First-principles data

The Si-vacancy pair (Si_Al–V_O) in alpha-Al2O3 in R-3c, no. 167 (spin-1/2 center with charge -2 and roughly C1 symmetry) was studied in PBEsol on HSE06 geometries, where its net spin on all the Al atoms equals 0.12 electrons, its net spin on all the O atoms equals 0.32 electrons and its net spin on all the Si atoms equals 0.55 electrons.
Cl on N's site in wurtzite AlN in P63mc (charge +1, spin 1/2, about Cs symmetry) was studied in r2SCAN on HSE06 geometries, where its net spin on all the Al atoms equals 0.63 electrons, its net spin on all the Cl atoms equals 0.00 electrons and its net spin on all the N atoms equals 0.37 electrons.